First-principles data

Within transition-state theory on r2SCAN+rVV10, MoO2Cl2 adsorbed on a full inhibitor layer of aniline (bound by aniline → C6H6N* + H*; 1.7 per nm²) on adsorbate-free amorphous HfO2 (supercell area of 1.19 nm²) (remark: not checked against measurements; one patch of a glass that a learned potential made; with estimated vibrations) is found to have an Arrhenius activation energy of molecular desorption at 400 °C of 1.49 eV, a log10 of the prefactor of molecular desorption in s⁻¹ at 400 °C of 17.0, a log10 of the rate coefficient for molecular desorption in s⁻¹ at 250 °C of 2.6, a log10 of the rate coefficient for molecular desorption in s⁻¹ at 400 °C of 5.9 and a log10 of the rate coefficient for molecular desorption in s⁻¹ at 550 °C of 7.9.

Within transition-state theory on rev-vdW-DF2//r2SCAN+rVV10, bis(1-dimethylamino-2-propoxo)nickel adsorbed on a full inhibitor layer of (dimethylamino)trimethylsilane (bound by SiMe3(NMe2) + H* → SiC3H9* + C2H7N; 0.7 per nm²) on SiOCH model surface of methylated a-SiO2 (2.8 Si-CH3/nm², 1.4 OH/nm²) (at a gas pressure of 10 Pa, in a 1.45 nm² simulation cell) (remark: not checked against measurements; one patch of a glass that a learned potential made; the slab may have a lower form; with estimated vibrations) is found to have a log10(equilibrium coverage) of the molecularly adsorbed species at 250 °C, as a fraction of sites and with reactions neglected of -8.3.

Within rev-vdW-DF2//r2SCAN+rVV10, the reaction [C4H9S]* + MoO2Cl2 → Cl* + [C4H9S]MoO2Cl at a full inhibitor layer of butanethiol (bound by BuSH → C4H9S* + ½ H2; 5.7 per nm²) on bare Ir(111) slab (supercell area of 1.59 nm²) (remark: not checked against measurements; from a constrained structure, not a true saddle; the top may be a constrained point on the way into the layer) is found to have an E_TS relative to the separated reactants of 2.00 eV.

Within r2SCAN+rVV10, the reaction [C6H6N]* + MoCl5 → Cl* + [C6H6N]MoCl4 at a full inhibitor layer of aniline (bound by aniline + OH* → C6H6N* + H2O; 3.3 per nm²), less one molecule per cell, on hydroxylated hexagonal La2O3(0001) (10.0 OH/nm²) (supercell area of 1.20 nm²) (remark: the slab has a lower form; the surface has many forms, and lower ones may exist) is found to have a net Bader charge of the reacting La atom at the TS of 2.16 e, a net Bader charge of the reacting N atom at the TS of -1.27 e, a net Bader charge of the reacting Mo atom at the TS of 1.91 e and a net Bader charge of the reacting Cl atom at the TS of -0.67 e.

Within transition-state theory on rev-vdW-DF2//r2SCAN+rVV10, the reaction WF6 → WF5* + F* at a full inhibitor layer of aniline (bound by aniline → C6H6N* + ½ H2; 2.7 per nm²), less one molecule per cell, on bare W(110) (1.48 nm² cell, gas at 10 Pa) (remark: not checked against measurements; the product can fall back, so it assumes a further step that takes 1 s; with estimated vibrations) is found to have a log10 of the site-normalized net reaction rate in s⁻¹ at 250 °C, with competing channels neglected of 0.7, a log10 of the site-normalized net reaction rate in s⁻¹ at 400 °C, with competing channels neglected of 0.8 and a log10 of the site-normalized net reaction rate in s⁻¹ at 550 °C, with competing channels neglected of 0.9.

The reaction [C2H5S2]* + Ru(tmm)(CO)3 → [C2H5S2]Ru(tmm)(CO)2* + CO (Ru(tmm)(CO)3 = tricarbonyl(trimethylenemethane)ruthenium) at a full inhibitor layer of 1,2-ethanedithiol (bound by ethanedithiol + NH2* → C2H5S2* + NH3; 3.4 per nm²), less one molecule per cell, on a-Si3N4 surface bearing 4.3 NH2 groups and 4.3 NH groups per nm² (supercell area of 1.16 nm²) was studied in r2SCAN+rVV10 (remark: an unconfirmed saddle; one patch of a glass that a learned potential made; the reference layer relaxed to a lower form; the slab has a lower form), where its transition-state Ru–S distance (reacting atoms) equals 3.04 Å and its transition-state Ru–C distance (reacting atoms) equals 2.61 Å.

The reaction [C3H7O]* + MoO2Cl2 → Cl* + [C3H7O]MoO2Cl at a full inhibitor layer of isopropanol (bound by iPrOH → C3H7O* + ½ H2; 5.0 per nm²), less one molecule per cell, on bare TiN(100) slab (supercell area of 1.78 nm²) was studied in r2SCAN+rVV10, where its transition-state Mo–O distance (reacting atoms) equals 2.49 Å, its transition-state Cl–Ti distance (reacting atoms) equals 2.56 Å and its transition-state Mo–Cl distance (reacting atoms) equals 2.42 Å.

Tricarbonyl(trimethylenemethane)ruthenium adsorbed on adsorbate-free amorphous Al2O3 (supercell area of 1.11 nm²) was studied in transition-state theory on HSE06-D3(BJ)//r2SCAN+rVV10 (remark: not checked against measurements; one patch of a glass that a learned potential made; the adsorbed molecule has a nearly broken bond), where its Arrhenius activation energy of molecular desorption at 250 °C equals 1.34 eV, its log10 of the rate coefficient for molecular desorption in s⁻¹ at 150 °C equals 2.2, its log10 of the rate coefficient for molecular desorption in s⁻¹ at 250 °C equals 5.2, its log10 of the rate coefficient for molecular desorption in s⁻¹ at 350 °C equals 7.3 and its log10 of the rate coefficient for molecular desorption in s⁻¹ at 450 °C equals 8.8.

The reaction [C4H9S]* + AlHMe2 → Me* + [C4H9S]AlHMe (AlHMe2 = hydridodimethylaluminium) at a full inhibitor layer of butanethiol (bound by BuSH → C4H9S* + ½ H2; 6.1 per nm²) on bare Cu(111) slab (supercell area of 1.48 nm²) was studied in rev-vdW-DF2//r2SCAN+rVV10 (remark: not checked against measurements; from a constrained structure, not a true saddle; the top may be a constrained point on the way into the layer), where its E_TS relative to the separated reactants equals 1.73 eV and its reaction barrier from the adsorbed state equals 2.04 eV.

Within transition-state theory on optB88-vdW//r2SCAN+rVV10 (no better than guessing on published processes), the initial uptake of bis(acetylacetonato)dicarbonylruthenium with no inhibitor on clean TiN(100) vs. a-SiO2 with 4.1 OH/nm² (precursor pressure at the surface 10 Pa) (remark: r2SCAN+rVV10 missed its lab check on sticking probabilities; first steps on ideal surfaces, not a film's selectivity; one patch of a glass that a learned potential made; the slab has a lower form; this approach missed its lab check on selectivity; uptake on SiO2 is rough; uptake on TiN(100) may be too high) is found to have a log10 of the uptake rate on TiN(100) over that on SiO2 at 250 °C of 9.8 and a log10 of the uptake rate on TiN(100) over that on SiO2 at 350 °C of 8.8.

Within r2SCAN+rVV10, the reaction MoOCl4 → MoCl4* + O* on bare Ru(10-10) slab (supercell area of 0.92 nm²) (remark: r2SCAN+rVV10's magnetism here may be an artefact) is found to have a Mo–O separation at the saddle point for the bond that breaks of 2.44 Å and a lower bound on the magnitude of the imaginary vibrational frequency at the transition state of 173 cm⁻¹.

The reaction Ru(chd)(CO)3 → C9H7O3Ru* + H* (by C-H scission; Ru(chd)(CO)3 = tricarbonyl(1,3-cyclohexadiene)ruthenium) on bare Co(0001) slab (supercell area of 0.84 nm²) was studied in r2SCAN+rVV10 (remark: this method missed its lab check on barriers; a higher saddle may lie on the way; a lower path may exist), where its reaction barrier from the adsorbed state equals 0.54 eV and its E_TS relative to the separated reactants equals -2.29 eV.